When SnSiS3 (space group P21/c) is calculated with r²SCAN+rVV10, the formation energy is -0.63 eV per atom.

We ran DFT (r2SCAN) on tetragonal PtSi$_{39}$ (space group I$\bar{4}$, No. 82) (without spin polarization) and found that its formation energy is 0.01 eV per atom.

We ran r²SCAN+rVV10 on trigonal ThN$_2$H$_2$ (space group P$\bar{3}$m1, No. 164) and found that its formation energy is -1.02 eV per atom.

When LaMgAlS4 (space group Ama2) is calculated with DFT (r2SCAN), the formation energy is -1.84 eV per atom.

We ran r²SCAN+rVV10 on tetragonal CsCuZnS$_2$ (space group I$\bar{4}$m2, No. 119) and found that its formation energy is -0.94 eV per atom.

When tetragonal TiRu$_2$Ge$_2$ (space group P4/mmm, No. 123) is calculated with DFT (r2SCAN), the formation energy is -0.47 eV per atom.

We ran DFT (r2SCAN) on Rh7Ga8 (space group Pm-3m) and found that its formation energy is -0.67 eV per atom.

When monoclinic YBiO$_2$Br$_2$ (space group P2$_1$/m, No. 11) is calculated with DFT-PBEsol, the formation energy is -2.09 eV per atom.

When BaRhGa (space group P4/nmm) is calculated with DFT (r2SCAN), the formation energy is -0.65 eV per atom.

When CaThIr (space group Cmcm) is calculated with r²SCAN+rVV10, the formation energy is -0.67 eV per atom.

When orthorhombic La$_2$YIr$_3$Sn$_3$ (space group Amm2, No. 38) is calculated with DFT-PBE, the formation energy is -0.80 eV per atom.

When hexagonal K$_2$TiF$_6$ (dipotassium hexafluorotitanate) (space group P6$_3$mc, No. 186) is calculated with DFT (r2SCAN), the formation energy is -3.52 eV per atom.

We ran r²SCAN+rVV10 on orthorhombic HgCd$_2$F$_6$ (space group Immm, No. 71) and found that its formation energy is -2.24 eV per atom.

We ran DFT (r2SCAN) on rhombohedral Ca$_2$H$_2$S$_3$ (space group R$\bar{3}$m, No. 166) and found that its formation energy is -1.44 eV per atom.

When monoclinic Si$_8$P$_5$S$_2$ (space group C2/m, No. 12) is calculated with DFT (r2SCAN), the formation energy is -0.22 eV per atom.

When tetragonal YCuOSe (space group P4/nmm, No. 129) is calculated with r²SCAN+rVV10, the formation energy is -2.22 eV per atom.

We ran DFT (r2SCAN) on tetragonal La$_2$TiN$_2$S$_2$ (space group I4/mmm, No. 139) (without spin polarization) and found that its formation energy is -2.14 eV per atom.

When Ra2Sc2O5 (space group Pbam) is calculated with DFT (r2SCAN), the formation energy is -3.33 eV per atom.

When triclinic Rb$_3$K$_5$Nb$_8$N$_{16}$ (space group P1, No. 1) is calculated with DFT (r2SCAN), the formation energy is -1.00 eV per atom.

We ran DFT (r2SCAN) on O3-NaScO$_2$ and found that its formation energy is -3.10 eV per atom.

When hexagonal TiTc$_4$OsN$_2$ (space group P$\bar{6}$m2, No. 187) is calculated with DFT (r2SCAN), the formation energy is -0.52 eV per atom.

We ran DFT (r2SCAN) on tetragonal Th$_3$In$_5$Po$_2$ (space group I4/mmm, No. 139) and found that its formation energy is -0.66 eV per atom.

We ran DFT (r2SCAN) on orthorhombic NdNiPbSn (space group Cmcm, No. 63) and found that its formation energy is -0.52 eV per atom.

We ran DFT (r2SCAN) on tetragonal SrLa$_2$Cu$_2$O$_6$ (space group I4/mmm, No. 139) and found that its formation energy is -2.53 eV per atom.